1. ferroelectric orthorhombic HfO2, La substitutional on Hf, charge 0, spin 1/2, about C1 symmetry, nucleus: Hf with 7 O at 2.04 to 2.25 Å, 3.13 Å from the atom with the most spin: r²SCAN on HSE06 geometries (remark: a lower, rearranged state exists; the electron may be partly the host's own; the isotropic part lacks core polarization) isotropic hyperfine coupling constant of ¹⁷⁷Hf -7.06 MHz, ¹⁷⁷Hf anisotropic hyperfine parameter b (A∥ = a + 2b) -0.31 MHz